Computed values

| compound | symmetry | theory | result | experimental value |
|---|---|---|---|---|
| InAl2N3 | P3m1, No. 156 | DFT (PBEsol) | Debye temperature from elastic wave velocities 606.8 K | - |
| YHf2B6 | R-3m, No. 166 | DFT (PBEsol) | density ρ 9.103 g/cm³; average nearest-neighbor distance ⟨dNN⟩ 2.059 Å; a-axis lattice constant 5.501 Å; cell length c 10.67 Å; average distance d_avg from Y to the 12 nearest atoms 2.561 Å; average distance d_avg from Hf to the 12 nearest atoms 2.550 Å | - |
| NaCl-type BaS | - | GW (G0W0 from LDA) | computed minimum vertical band gap 3.702 eV | smallest direct gap = 3.94 eV (NaCl type, single crystal, 2 K, direct gap at X point) |
| B4 ZnO | - | DFT (PBE) | computed minimum vertical band gap 0.816 eV | band gap = 3.4 eV (wurtzite, 300 K) |